Computed values

According to SCAN, Na2HgMnCl6 (R3, #146) (nonmagnetic calculation) (remark: doubtful: it includes the strain energy of another functional's geometry) has an energy relative to the FM-initialized state of 3145 meV per Mn atom.
At the r2SCAN level, Mn2Pd4SiGe (Amm2) (no spin) (remark: doubtful: it includes the strain energy of another functional's geometry) shows an energy relative to the FM-initialized state of 2152 meV per Mn atom.